{"compound": "strontium copper silver telluride (SrCuAgTe2)", "space_group": "I-4m2", "method": "revTPSS", "remark": "doubtful: it includes the strain energy of another functional's geometry", "excess enthalpy over a mechanical mixture of I4/mmm SrAg2Te2 and I4/mmm SrCu2Te2 [meV/atom]": 33.83}
{"compound": "strontium copper silver telluride (Sr2Cu3AgTe4)", "space_group": "C222", "method": "DFT-PBEsol", "remark": "doubtful: the cell and its end members may not have kept one structure", "excess enthalpy over a mechanical mixture of I4/mmm SrAg2Te2 and I4/mmm SrCu2Te2 [meV/atom]": 16.61}